First-principles data

- Ag2SnGeSi2P6 (P1, #1), ordered, space group P1, 43% unlike pairs: r²SCAN-L (remark: doubtful: it includes the strain energy of another functional's geometry) energy relative to the P1 order with 71% unlike pairs -3.709 meV/atom